Task: estimate the r2SCAN meta-GGA result for Mo2O11V2 [P21/m].
Answer: magnetic moment 0.00 μB/atom

Q: What does r2SCAN+rVV10 give for Ca4Ga2As2Te3 [R-3m]?
A: The magnetic moment is 0.00 μB/atom.